DFT results

When the 151Eu Mössbauer spectrum of Eu2Os2Si2B [C2/m] is calculated with DFT-r2SCAN, the Eu Mössbauer shift δ (w.r.t. EuF3) is -6.5 mm/s, the quadrupole coupling eQV_zz at the Eu site is -6.84 mm/s, the main component Vzz of the EFG tensor at Eu is -5.44 ×10²¹ V/m² and the Eu quadrupolar asymmetry parameter ηQ is 0.19.
We ran DFT-r2SCAN on the 151Eu Mössbauer spectrum of NaEuVO4 [Cmcm] and found that its Eu Mössbauer shift δ (w.r.t. EuF3) is -9.5 mm/s, its quadrupole coupling eQV_zz at the Eu site is 7.82 mm/s, its main component Vzz of the EFG tensor at Eu is 6.22 ×10²¹ V/m² and its Eu quadrupolar asymmetry parameter ηQ is 0.12.
We ran r2SCAN+rVV10 on the 151Eu Mössbauer spectrum of KEuGeS4 [P21] and found that its Eu Mössbauer shift δ (w.r.t. EuF3) is -3.2 mm/s.
We ran DFT-r2SCAN on the 151Eu Mössbauer spectrum of EuAl4 [I4/mmm] and found that its Eu Mössbauer shift δ (w.r.t. EuF3) is -9.7 mm/s, its quadrupole coupling eQV_zz at the Eu site is 4.74 mm/s, its main component Vzz of the EFG tensor at Eu is 3.77 ×10²¹ V/m² and its Eu quadrupolar asymmetry parameter ηQ is 0.00.
We ran DFT-r2SCAN on the 151Eu Mössbauer spectrum of EuHfF7 [P21] and found that its Eu Mössbauer shift δ (w.r.t. EuF3) is 1.9 mm/s.
When the 151Eu Mössbauer spectrum of Ra2EuBiO6 [R-3] is calculated with DFT-r2SCAN, the Eu Mössbauer shift δ (w.r.t. EuF3) is 2.5 mm/s.
We ran r2SCAN+rVV10 on the 151Eu Mössbauer spectrum of C12H9EuN2O8 [Cc] and found that its Eu Mössbauer shift δ (w.r.t. EuF3) is 0.8 mm/s.
We ran r2SCAN+rVV10 on the 151Eu Mössbauer spectrum of EuAu2Cl8 [I422] and found that its Eu Mössbauer shift δ (w.r.t. EuF3) is -8.4 mm/s, its quadrupole coupling eQV_zz at the Eu site is 7.71 mm/s, its main component Vzz of the EFG tensor at Eu is 6.13 ×10²¹ V/m² and its Eu quadrupolar asymmetry parameter ηQ is 0.00.
When the 151Eu Mössbauer spectrum of Cs3Eu2Cl7 [I4/mmm] is calculated with r2SCAN+rVV10, the Eu Mössbauer shift δ (w.r.t. EuF3) is -13.0 mm/s, the quadrupole coupling eQV_zz at the Eu site is -2.29 mm/s, the main component Vzz of the EFG tensor at Eu is -1.82 ×10²¹ V/m² and the Eu quadrupolar asymmetry parameter ηQ is 0.00.
We ran DFT-r2SCAN on the 151Eu Mössbauer spectrum of EuAgAs [P63/mmc] and found that its Eu Mössbauer shift δ (w.r.t. EuF3) is -11.3 mm/s, its quadrupole coupling eQV_zz at the Eu site is 0.58 mm/s, its main component Vzz of the EFG tensor at Eu is 0.46 ×10²¹ V/m² and its Eu quadrupolar asymmetry parameter ηQ is 0.00.
When the 151Eu Mössbauer spectrum of Eu2CrO3 [Immm] is calculated with DFT-r2SCAN, the Eu Mössbauer shift δ (w.r.t. EuF3) is -9.0 mm/s, the quadrupole coupling eQV_zz at the Eu site is -5.29 mm/s, the main component Vzz of the EFG tensor at Eu is -4.21 ×10²¹ V/m² and the Eu quadrupolar asymmetry parameter ηQ is 0.50.
We ran r2SCAN+rVV10 on the 151Eu Mössbauer spectrum of Cs2CaEuSb2 [P-4m2] and found that its Eu Mössbauer shift δ (w.r.t. EuF3) is -9.6 mm/s, its quadrupole coupling eQV_zz at the Eu site is 8.91 mm/s, its main component Vzz of the EFG tensor at Eu is 7.09 ×10²¹ V/m² and its Eu quadrupolar asymmetry parameter ηQ is 0.00.
When the 151Eu Mössbauer spectrum of CaEuAu2In4 [Amm2] is calculated with DFT-r2SCAN, the Eu Mössbauer shift δ (w.r.t. EuF3) is -9.7 mm/s, the quadrupole coupling eQV_zz at the Eu site is 12.85 mm/s, the main component Vzz of the EFG tensor at Eu is 10.2 ×10²¹ V/m² and the Eu quadrupolar asymmetry parameter ηQ is 0.65.
We ran DFT-r2SCAN on the 151Eu Mössbauer spectrum of EuTl3 [Pm-3m] and found that its Eu Mössbauer shift δ (w.r.t. EuF3) is -9.9 mm/s and its quadrupole coupling eQV_zz at the Eu site is 0.00 mm/s.
We ran DFT-r2SCAN on the 151Eu Mössbauer spectrum of EuPd2(SO4)4 [C2/m] and found that its Eu Mössbauer shift δ (w.r.t. EuF3) is -2.5 mm/s.
When the 151Eu Mössbauer spectrum of EuC2 [I4/mmm] is calculated with DFT-r2SCAN, the Eu Mössbauer shift δ (w.r.t. EuF3) is -8.3 mm/s, the quadrupole coupling eQV_zz at the Eu site is -15.90 mm/s, the main component Vzz of the EFG tensor at Eu is -12.7 ×10²¹ V/m² and the Eu quadrupolar asymmetry parameter ηQ is 0.00.
When the 151Eu Mössbauer spectrum of RbEu2F8 [C2/m] is calculated with DFT-r2SCAN, the Eu Mössbauer shift δ (w.r.t. EuF3) is 6.7 mm/s.
We ran DFT-r2SCAN on the 151Eu Mössbauer spectrum of EuAg [Pnma] and found that its Eu Mössbauer shift δ (w.r.t. EuF3) is -7.3 mm/s, its quadrupole coupling eQV_zz at the Eu site is 7.15 mm/s, its main component Vzz of the EFG tensor at Eu is 5.69 ×10²¹ V/m² and its Eu quadrupolar asymmetry parameter ηQ is 0.62.
When the 151Eu Mössbauer spectrum of EuPtGe3 [I4mm] is calculated with DFT-r2SCAN, the Eu Mössbauer shift δ (w.r.t. EuF3) is -11.0 mm/s, the quadrupole coupling eQV_zz at the Eu site is 2.31 mm/s, the main component Vzz of the EFG tensor at Eu is 1.84 ×10²¹ V/m² and the Eu quadrupolar asymmetry parameter ηQ is 0.00.
We ran r2SCAN+rVV10 on the 151Eu Mössbauer spectrum of EuYAuTe3 [Cmcm] and found that its Eu Mössbauer shift δ (w.r.t. EuF3) is -13.2 mm/s, its quadrupole coupling eQV_zz at the Eu site is -5.92 mm/s, its main component Vzz of the EFG tensor at Eu is -4.71 ×10²¹ V/m² and its Eu quadrupolar asymmetry parameter ηQ is 0.13.
When the 151Eu Mössbauer spectrum of PbEuTe2 [P4/mmm] is calculated with r2SCAN+rVV10, the Eu Mössbauer shift δ (w.r.t. EuF3) is -11.9 mm/s, the quadrupole coupling eQV_zz at the Eu site is 1.13 mm/s, the main component Vzz of the EFG tensor at Eu is 0.90 ×10²¹ V/m² and the Eu quadrupolar asymmetry parameter ηQ is 0.03.
We ran DFT-r2SCAN on the 151Eu Mössbauer spectrum of EuNi2Si2 [I4/mmm] and found that its Eu Mössbauer shift δ (w.r.t. EuF3) is -5.6 mm/s, its quadrupole coupling eQV_zz at the Eu site is -3.28 mm/s, its main component Vzz of the EFG tensor at Eu is -2.61 ×10²¹ V/m² and its Eu quadrupolar asymmetry parameter ηQ is 0.06.
We ran r2SCAN+rVV10 on the 151Eu Mössbauer spectrum of C8H6EuNO8 [P-1] and found that its Eu Mössbauer shift δ (w.r.t. EuF3) is 0.8 mm/s.
We ran DFT-r2SCAN on the 151Eu Mössbauer spectrum of EuPdPtAl2 [P4/nmm] and found that its Eu Mössbauer shift δ (w.r.t. EuF3) is -7.5 mm/s, its quadrupole coupling eQV_zz at the Eu site is 6.85 mm/s, its main component Vzz of the EFG tensor at Eu is 5.45 ×10²¹ V/m² and its Eu quadrupolar asymmetry parameter ηQ is 0.06.